[r2SCAN] elemental silicon-I, pair made of substitutional gold and substitutional nitrogen, charge -1, Cs symmetry, atom: the defect's N, with 3 Si as neighbours: maximum eigenvalue of the atom's 3×3 on-site Hessian block (all other atoms frozen) = 18.3 eV/Å², middle eigenvalue of the on-site force-constant matrix with all other atoms held fixed = 18.1 eV/Å², on-site IFC (softest axis, other atoms fixed) = 5.52 eV/Å²